Within PBEsol on HSE06 geometries, Ge on Mg's site in MgO (Fm-3m) (charge +1, spin 1/2, about Oh symmetry, nucleus: Mg with 6 O at 2.07 to 2.13 Å, 3.01 Å from the atom with the most spin, mean of 12 alike) (remark: this charge is never the stable one; the isotropic part lacks core polarization) is found to have a ²⁵Mg isotropic hyperfine coupling constant of 0.26 MHz and an anisotropic ²⁵Mg hyperfine coupling constant b (A∥ = a + 2b) of -0.08 MHz.